Computed values

crystal, symmetry, method, remark, formation energy [eV/atom]
Ti3Ru, Immm, r2SCAN+rVV10, -, -0.44
Rh2Al3, P-3m1, DFT-r2SCAN, -, -0.89
RaAgSF, P4/nmm, SCAN, -, -2.20
CoIn4, Pm-3m, DFT-r2SCAN, -, 0.09
TiNi₂, Fd3̄m, TPSS, doubtful: it includes the strain energy of another functional's geometry, -0.35
TaW₂N₃, Cm, DFT-r2SCAN, -, -0.55
titanium orthosilicate (TiSiO₄), I4₁md, DFT-r2SCAN, -, -3.01
CsSrH2F, P4/mmm, DFT-HSE06, doubtful: it includes the strain energy of another functional's geometry, -1.45
Cu₂CoHfSe₄, I4̄2m, DFT-HSE06, doubtful: it includes the strain energy of another functional's geometry, -0.73
SrMg₂Rh, R3m, SevenNet-l3i5 (machine-learned potential), -, -0.31
Pt₂PdSn, P4/mmm, r2SCAN+SOC, -, -0.42
ruthenium sesquioxide (Ru₂O₃), R3̄c, SCAN+rVV10, -, -1.03
Ba₂CuPtGe₆, Amm2, MACE-MPA-0 (machine-learned potential), -, -0.49
Zr₄NiCo, I422, DFT-PBEsol, -, -0.32
Ba₄RhAsBrCl, P2/m, PET-MAD-S 1.6 (machine-learned potential), -, -1.60
Al3NPAs, Imm2, vdW-DF3-opt2, -, -0.64
ordered MgGe₀.₅Si₀.₅P₂, I4̄, DFT-PBEsol, -, -0.36
ZrV2S3Se3, P3m1, rVV10, -, -0.95
ScIr₂AgB₂, Cmmm, DFT-PBEsol, -, -0.27
double perovskite strontium aluminum niobate, -, MS-B86bl, -, -2.92
TiTa₂Ge₂Si₄, C222, DFT-HSE06, doubtful: it includes the strain energy of another functional's geometry, -0.48
Al₃PAs₂, Imm2, DFT (LDA), -, -0.52
YAgCuIn, F4̄3m, DFT-PBEsol, -, -0.36
In₃Al₂N₃Sb₂, R3m, DFT-HSE06, -, -0.02
Nb2SiC, P63/mmc, MS0, doubtful: it includes the strain energy of another functional's geometry, -0.48
Zr₂RuZn₂, I4/mmm, DFT-r2SCAN, -, -0.34
KAgH₃, I4/mmm, DFT-HSE06, -, 0.02
YLuSi₂O₇, C2, DFT-HSE06, -, -3.42
Hf₅ZrO₆, P6̄, MACE-MPA-0 (machine-learned potential), -, -2.46
HfZr3CN2, Imm2, DFT-PBEsol, -, -1.40
CuAl₄GaO₈, R3m, DFT-HSE06, -, -2.55
AgAlSeTe, I2₁2₁2₁, PET-MAD-S 1.6 (machine-learned potential), -, -0.58